Computed values

trigonal Cd3STe2 [P3m1], V_Cd (q = 0) (site 6 of 6), cell size N_atoms = 48 by vdW-DF3-opt1 → calculated width of the largest electronic gap close to E_F 0.254 eV, calculated electronic gap between occupied and empty levels 0.000 eV
clausthalite (lead selenide), Pt_Pb, Pt doping level: 12.5% by DD-RSH-CAM → calculated width of the largest electronic gap close to E_F 0.433 eV, calculated electronic gap between occupied and empty levels 0.433 eV; vs measured: undoped PbSe (cubic, Fm-3m): band gap = 0.27 eV (300 K)
orthorhombic MnAlF5 [Cmcm] by HSE → calculated width of the largest electronic gap close to E_F 5.769 eV, calculated electronic gap between occupied and empty levels 5.769 eV, max. atomic spin moment m_s 4.396 μB; vs measured: MnAlF5 (phase not stated): ordered moment = 4.05 μB (for Mn, 1.2 K)
tetragonal YGe2TaO8 [I-4m2], V_O (q = 0) (site 1 of 2), cell size N_atoms = 36 by HSE06@PBE → calculated width of the largest electronic gap close to E_F 3.815 eV, calculated electronic gap between occupied and empty levels 3.815 eV